{"formula": "2H-silver cobaltite", "case": "+1.5% isotropic strain within the (0001) plane", "xc": "SevenNet-0 (machine-learned potential)", "strain energy E_s [meV atom⁻¹]": 3.730, "average in-plane stress (σ_xx + σ_yy)/2 (tensile > 0) [GPa]": 3.260}
{"formula": "Nb2CuAl", "sg": "Pmmm", "xc": "r²SCAN", "cell volume per atom [Å^3/atom]": 15.7}
{"formula": "GeHf5N8", "sg": "I-4", "xc": "HSE", "theoretical lowest direct band-gap energy E_dir [eV]": 3.049}
{"formula": "NaCa4AsO3", "sg": "P-6m2", "xc": "RPBE", "hole effective mass (harmonic mean over directions) [m_0]": 2.517}
{"formula": "Cs2AgScCl6", "sg": "Fm-3m", "xc": "GGA-PBEsol", "density [g/cm^3]": 3.813, "average nearest-neighbor distance ⟨d_NN⟩ [Å]": 2.732, "a [Å]": 10.32, "mean distance between the scandium site and the 6 closest atoms [Å]": 2.476, "observed": "a = 10.452 Å (elpasolite (cubic K2NaAlF6 type), powder X-ray diffraction)"}
{"formula": "In2GaP3", "sg": "Imm2", "xc": "PET-OMAD-S+D3(BJ) (machine-learned potential)", "enthalpy of formation [eV per atom]": -0.22}
{"formula": "Ca2SnTeO6", "sg": "C2/m", "case": "+1% isotropic strain within the (001) plane", "xc": "GGA-PBE", "average electron effective mass [m_0]": 0.45}
{"formula": "CaB2PtO6", "sg": "R-3", "case": "+1% biaxial strain in the (10-10) plane", "xc": "GGA-PBE", "strain energy E_s [meV atom⁻¹]": 1.134, "average in-plane stress (σ_xx + σ_yy)/2 (tensile > 0) [GPa]": 1.959}